r²SCAN on r²SCAN+rVV10 geometries predicts that a surface Cu atom (bonded to 7 Cu, and to Si of the adsorbate; 0.1 Å above the adsorbate-free surface's top heavy atom; one of 2 alike) beside the adsorbed product of the step SiMe3(NMe2) → SiMe3* + NMe2* on bare Cu(110) (coverage 0.93 per nm²) (remark: the product may have lower forms) has a Q_Bader of Cu (ground state) of 0.04 e, a Cu Bader charge (core-hole state, incl. hole charge) of 0.53 e and a range of initial-state Cu 2p3/2 core-level shifts among like atoms (max − min) of 0.31 eV.